Simulation summary

Formula  Symmetry  System  Theory  Result  expt.
C  Fd$\bar{3}$m, No. 227  -  rev-vdW-DF2  shear modulus (VRH average) 516.9 GPa; VRH-averaged elastic modulus E 1110 GPa; elastic modulus C$_{11}$ 1048 GPa; elastic modulus C$_{12}$ 127.9 GPa; elastic modulus C$_{44}$ 558.6 GPa  shear modulus 540 GPa (diamond, 298 K, polycrystalline average), Young's modulus 1000 GPa (diamond, type IIa), C11 1076 GPa (diamond, single crystal, 293 K, ultrasonic), C12 125 GPa (diamond, 300 K), C44 577.4 GPa (diamond, single crystal, Brillouin scattering)
W$_{6}$PtCu  Pm$\bar{3}$, No. 200  -  EAM (force field)  shear modulus (VRH average) 122.4 GPa; VRH-averaged elastic modulus E 318.8 GPa; elastic modulus C$_{11}$ 506.3 GPa; elastic modulus C$_{12}$ 149.6 GPa; elastic modulus C$_{44}$ 94.74 GPa  -
Sn$_{3}$P$_{4}$  P6$_{3}$/m, No. 176  -  GGA-PBE  shear modulus (VRH average) 13.56 GPa; VRH-averaged elastic modulus E 36.49 GPa; elastic modulus C$_{11}$ 55.26 GPa; elastic modulus C$_{12}$ 34.77 GPa; elastic modulus C$_{13}$ 24.81 GPa; elastic modulus C$_{33}$ 77.13 GPa  -
PbGe  F$\bar{4}$3m, No. 216  in the unit cell of SnGe  PET-OMAD-S (machine-learned potential)  shear modulus (VRH average) 8.79 GPa; VRH-averaged elastic modulus E 25.26 GPa; elastic modulus C$_{11}$ 72.36 GPa; elastic modulus C$_{12}$ 62.90 GPa; elastic modulus C$_{44}$ 13.31 GPa  -
In3Ga2AlAs6  P3m1  -  PET-OMat-S (machine-learned potential)  shear modulus (VRH average) 29.32 GPa; VRH-averaged elastic modulus E 74.12 GPa; elastic modulus C$_{11}$ 92.80 GPa; elastic modulus C$_{12}$ 36.22 GPa; elastic modulus C$_{13}$ 25.31 GPa; elastic modulus C$_{33}$ 111.9 GPa  -
InB$_{3}$N$_{4}$  P$\bar{4}$3m, No. 215  -  r2SCAN+D4  shear modulus (VRH average) 150.0 GPa; VRH-averaged elastic modulus E 382.4 GPa; elastic modulus C$_{11}$ 470.9 GPa; elastic modulus C$_{12}$ 189.2 GPa; elastic modulus C$_{44}$ 156.4 GPa  -
MnCl$_{2}$  C2/m, No. 12  -  rVV10  shear modulus (VRH average) 11.56 GPa; VRH-averaged elastic modulus E 30.15 GPa; maximum local spin moment 4.340 μ_B; polycrystalline Poisson's ratio ν (Hill average) 0.304  -
1T-HfS$_{2}$  -  -  SevenNet-l3i5+D3(BJ) (machine-learned potential)  shear modulus (VRH average) 29.43 GPa; VRH-averaged elastic modulus E 72.76 GPa; elastic modulus C$_{11}$ 137.9 GPa; elastic modulus C$_{12}$ 33.88 GPa; elastic modulus C$_{13}$ 15.48 GPa; elastic modulus C$_{33}$ 55.06 GPa  -